Crystal  Space group  Case  Method  Remark  q_Bader(Ge) [e]  Nearest Ge–Mo separation [angstrom]  Ge height above the topmost host atom [angstrom]
Mo  Im-3m, cubic  decohesion at a (100) layer of germanium atoms substituting for molybdenum, 1 Ge per 4 primitive in-plane unit cells (planar density 2.52 × 10¹⁴ cm⁻²), electrically neutral cell, cleaved between layers initially 1.58 Å apart, Ge on the relaxed fracture surface  DFT-r2SCAN  r2SCAN probably overstates the clean faces' magnetism  -0.59  2.717  0.15